DFT results

## indium chromium tungsten oxide In2CrWO8 (space group Cmmm, no. 65)
r2SCAN+U results
shear modulus: 81.8 GPa
Young's modulus: 215 GPa
Poisson ratio: 0.32
density: 7.02 g/cm³
hydrostatic bulk modulus: 189 GPa
universal anisotropy index: 2.7

## Ca2Sc2Sb2O (space group I4/mmm, no. 139)
r²SCAN results
states at Fermi level with spin-orbit coupling: 0.48 per eV per atom

## ScMg2Ag intermetallic (space group I4/mmm, no. 139)
r²SCAN results
absorption of a small sphere in water (400 to 700 nm): 22 μm²/μm³
absorption of a small sphere in water (700 to 1350 nm): 5.6 μm²/μm³

## chromium protactinium oxide CrPa2O7 (space group R-3m, no. 166)
r²SCAN results
sizes of spin moments (with spin-orbit coupling, Cr): 2.09 μB
net spin moment (with spin-orbit coupling): 2.00 μB per formula unit